According to a dielectric-dependent hybrid with spin–orbit coupling, β-Ga2O3/β-Al0.75Ga1.25O3 on β-Al0.75Ga1.25O3(001) has a conduction band offset of β-Al₀.₇₅Ga₁.₂₅O₃ with respect to β-Ga₂O₃ of 0.687 eV, a theoretical energy gap of β-Ga₂O₃ of 5.21 eV and a theoretical energy gap of β-Al₀.₇₅Ga₁.₂₅O₃ of 5.94 eV.
At the r2SCAN+rVV10 level, orthorhombic Mo₂C (010)/TiO₂ (101) (I4₁/amd) shows a shortest nearest-neighbour distance across the interface of 1.99 angstrom and a dipole-induced potential shift at the interface of -0.939 eV.
According to r2SCAN+rVV10, C2/m Pt3Si(10-1) on F-43m ZnS(110) has a shortest nearest-neighbour distance across the interface of 2.16 angstrom and a dipole-induced potential shift at the interface of -0.169 eV.
According to r2SCAN+rVV10, I41/a BaAu2O4(110) on Pm-3m CsCl(110) has an interfacial work of separation of 0.489 J/m2, a shortest nearest-neighbour distance across the interface of 2.36 angstrom and a dipole-induced potential shift at the interface of 1.70 eV.
According to r2SCAN+rVV10 with HSE06 band edges, orthorhombic NiFe₂O₄ (010) [spinel (110)] grown on cubic BaSnO₃ (110), coincidence cell 2 has a valence band offset of NiFe₂O₄ with respect to BaSnO₃ of 1.41 eV and a conduction band offset of NiFe₂O₄ with respect to BaSnO₃ of 1.33 eV.
At the r2SCAN+rVV10 with HSE06 band edges level, Fddd TiSi2(010) on Pnma ScAlO3(110) (remark: this method failed a lab check: a barrier's change between two metals on one substrate) shows a Schottky barrier to the conduction band of 3.14 eV and a Schottky barrier to the valence band of 3.39 eV.
According to r2SCAN+rVV10, a (001) slab of Bi₄ZnLa₂ (space group P-4m2) has a surface energy σ of 0.95 J/m2.
At the r2SCAN+rVV10 with HSE06 band edges level, orthorhombic BaSi₂O₅ (100) grown on cubic ZnSe (111)A shows a valence band offset of BaSi₂O₅ with respect to ZnSe of -2.88 eV and a conduction band offset of BaSi₂O₅ with respect to ZnSe of 1.46 eV.
At the HSE06 with spin–orbit coupling level, the CdSTe (Te fraction 0.9375)/CdSeTe (Te fraction 0.5625) heterojunction, pseudomorphic on CdTe(001) shows a conduction band offset of CdSe₀.₄₃₇₅Te₀.₅₆₂₅ with respect to CdS₀.₀₆₂₅Te₀.₉₃₇₅ of -0.238 eV, a valence band offset of CdS₀.₀₆₂₅Te₀.₉₃₇₅ with respect to CdSe₀.₄₃₇₅Te₀.₅₆₂₅ of 0.125 eV, a theoretical energy gap of CdS₀.₀₆₂₅Te₀.₉₃₇₅ of 1.17 eV and a theoretical energy gap of CdSe₀.₄₃₇₅Te₀.₅₆₂₅ of 1.06 eV.
At the r2SCAN+rVV10 with HSE06 band edges level, rhombohedral BiAlO₃ (11-20) grown on cubic Na₃OCl (110) shows a valence band offset of BiAlO₃ with respect to Na₃OCl of -0.761 eV and a conduction band offset of BiAlO₃ with respect to Na₃OCl of -0.742 eV.
At the DFT-r2SCAN level, AlW deposited on HfSiO₄ (remark: a learned potential made the glass) shows a work function of the separated electrode of 4.24 eV and a rigid work of separation of 1.16 J/m2.
According to DFT-r2SCAN, the interface between W and AlGaAs₂ (110) has an interfacial energy of 1.89 J/m2.
At the r2SCAN+rVV10 with HSE06 band edges level, the orthorhombic TaB (001)/cubic SrTe (100) interface, coincidence cell 2 (remark: this method failed a lab check: a barrier's change between two metals on one substrate) shows a Schottky barrier to the conduction band of 0.313 eV and a Schottky barrier to the valence band of 1.88 eV.
According to DFT-r2SCAN, NbPt deposited on ZrO₂ (remark: a learned potential made the glass) has a work function of the separated electrode of 4.05 eV and a rigid work of separation of 3.19 J/m2.
At the r2SCAN+rVV10 level, R-3m BaSiF6(11-20) on P63/mmc WSe2(0001) shows an interfacial work of separation of 0.265 J/m2, a shortest nearest-neighbour distance across the interface of 3.01 angstrom and a dipole-induced potential shift at the interface of 0.195 eV.
According to HSE06 with spin–orbit coupling, the ZnSe/InGaP (In fraction 0.6875) heterojunction, pseudomorphic on Ge₀.₈₇₅Sn₀.₁₂₅(110) (remark: this method failed a lab check: barrier for electrons) has a conduction band offset of In₀.₆₈₇₅Ga₀.₃₁₂₅P with respect to ZnSe of -0.0837 eV.
According to r2SCAN+rVV10, monoclinic HfTe₃ (001)/cubic Nb (110) has an interfacial work of separation of 1.89 J/m2, a shortest nearest-neighbour distance across the interface of 2.80 angstrom and a contact potential difference Φ(HfTe₃) − Φ(Nb) of 0.208 eV.
According to r2SCAN+rVV10, trigonal Pd₃P₂S₈ (0001)/hexagonal WSe₂ (0001) has an interfacial work of separation of 0.129 J/m2, a shortest nearest-neighbour distance across the interface of 3.58 angstrom and a dipole-induced potential shift at the interface of -0.00174 eV.
At the r2SCAN+rVV10 with HSE06 band edges level, trigonal Si₃N₄ (10-10) grown on orthorhombic LaFeO₃ (001), coincidence cell 2 shows a valence band offset of Si₃N₄ with respect to LaFeO₃ of 1.18 eV and a conduction band offset of Si₃N₄ with respect to LaFeO₃ of 3.67 eV.
At the DFT-r2SCAN level, CoLa₈ (space group Fm-3m) shows a mass density of 5.97 g/cm3, an energy relative to competing phases of 29 meV atom⁻¹, a cohesive energy (E_coh) of 4.02 eV per atom and a total density of states (TDOS) at EF of 1.06 per eV per atom.
According to r2SCAN+rVV10, cubic YPt₃ (100)/cubic ScS (100) has an interfacial work of separation of 2.79 J/m2, a shortest nearest-neighbour distance across the interface of 2.46 angstrom and a contact potential difference Φ(YPt₃) − Φ(ScS) of 2.66 eV.
At the r2SCAN+rVV10 with HSE06 band edges level, the tetragonal Co₂B (101)/rhombohedral SrZrN₂ (10-14) interface (remark: this method failed a lab check: a barrier's change between two metals on one substrate) shows a Schottky barrier to the conduction band of 0.0706 eV and a Schottky barrier to the valence band of 1.08 eV.
At the r2SCAN+rVV10 level, Fm-3m CaO(100) on P63/mmc InSe(0001) shows an interfacial work of separation of 0.352 J/m2, a shortest nearest-neighbour distance across the interface of 3.18 angstrom and a dipole-induced potential shift at the interface of -0.290 eV.
According to r2SCAN+rVV10, cubic GaP (100)/hexagonal MgTe (11-20) has an interfacial work of separation of 0.901 J/m2, a shortest nearest-neighbour distance across the interface of 2.54 angstrom and a dipole-induced potential shift at the interface of -0.349 eV.